Simulation summary

1. Ta₅W₄Al(101) surface [P4/mmm], t_film = 9.6 Å: HSE12s theoretical VBM–CBM gap 0.00 eV
2. HfCo₂BSi [I4mm]: HISS near-Fermi-level density of states (DOS, window half-width ≈ 0.4 eV) 0.225 states/eV per atom
3. U₄B₃C₅ [Pmm2], Sc_U (site 1 of 4), dopant: Sc, 25%: GGA-PBEsol near-Fermi-level density of states (DOS, window half-width ≈ 0.4 eV) 0.849 states/eV per atom
4. Ti₃AgAl₄ [P2/m]: EAM (force field) modulus of rigidity (Hill average) 21.62 GPa, Young's modulus E in the Hill approximation 58.59 GPa, ν (Hill average) 0.355
5. Sc5As4S [I4/m], Sn substituting for As, 1 in 16: GGA-PBEsol near-Fermi-level density of states (DOS, window half-width ≈ 0.4 eV) 0.226 states/eV per atom
6. Bi₃Sb₃S₄Te₅ [P1], 2D form, 2-layer: sX-LDA (remark: doubtful) E_vac − E_VBM 5.17 eV
7. Ru₃Pt₂ [I4/mmm], V_Pt⁰, 25-atom cell, Pt-rich growth conditions: GAM ΔEf 2.81 eV
8. GaAlO₃ [Cm], Cl_O (site 1 of 9), 1 of 27 replaced: PBEsol+D3(BJ) (remark: doubtful: it includes the strain energy of another functional's geometry) energy of substitution 7.29 eV